First-principles data

According to PBEsol ΔSCF on r²SCAN+rVV10 geometries, a surface Ru atom (bonded to H and 9 Ru; 1.2 Å below the adsorbate-free surface's top heavy atom; one of 3 alike) beside intact adsorbed Hf(NEt2)4 on Ru(0001), with a quarter layer of O in hcp hollows (2×2) (coverage 0.57 per nm²) (remark: its lab check passed, but had no case like this) has a Ru 3d5/2 BE (vs. EF, one-point calibration to experiment) of 279.62 eV and a ΔEB(Ru 3d5/2) relative to the substrate line of -0.37 eV.